Calculated properties

When a (101)-oriented tetragonal BeGeSb2 surface in #122 (terminated by a half layer of Sb, with Be beneath) is calculated with r²SCAN+rVV10, the surface energy is 0.9 J/m².
We ran r2SCAN meta-GGA on a (103)-oriented tetragonal YbPd2Ge2 surface in #139 (Pd-terminated, with Ge beneath) and found that its surface energy is 1.0 J/m².
When a (101)-oriented tetragonal Cu2MgGeTe4 surface in #121 (terminated by a half layer of Mg, with Te beneath) is calculated with r²SCAN+rVV10, the surface energy is 0.6 J/m².
We ran r²SCAN+U+rVV10 on the (001) facet of monoclinic TiCl3 (titanium trichloride) in #15 (terminated by 3 Cl, with 2 Ti, pattern: 2 of 2 that end so beneath) and found that its surface energy is 0.1 J/m².
When a (021)-oriented orthorhombic Ba4In2O7 surface in #63 (terminated by a half layer of In, with Ba beneath) is calculated with r²SCAN+rVV10, the surface energy is 0.9 J/m².
We ran r²SCAN+U on a (110)-oriented tetragonal MgFeAlO4 surface in #91 (terminated by a half layer of Mg, with FeAlO3 beneath) and found that its surface energy is 1.5 J/m².
When a (114)-oriented tetragonal Sr2Mn3As2O2 surface in #139 (terminated by a half layer of Mn, with SrAs beneath) is calculated with r2SCAN meta-GGA, the surface energy is 1.0 J/m².
When a (101)-oriented tetragonal CaIr2Si2 surface in #139 (Si-terminated, with Ir beneath) is calculated with r2SCAN meta-GGA, the surface energy is 2.0 J/m².
We ran r²SCAN+rVV10 on a (100)-oriented orthorhombic Li4Ba3Bi4 surface in #71 (Li4Ba3Bi4-terminated, with Li4Ba3Bi4 beneath) and found that its surface energy is 0.8 J/m².
When a (100)-oriented monoclinic SnS2O6F2 surface in #14 (terminated by O (out of SnO), with Sn (out of SnO) and O beneath) is calculated with r²SCAN+rVV10, the surface energy is 0.2 J/m².
We ran r2SCAN meta-GGA on a (110)-oriented Heusler Ni2HfAl surface (Ni2HfAl-terminated, with Ni2HfAl beneath) and found that its surface energy is 1.9 J/m².
When a (103)-oriented tetragonal SmMn2Si2 surface in #139 (Mn-terminated, with Si beneath) is calculated with r2SCAN meta-GGA, the surface energy is 1.3 J/m².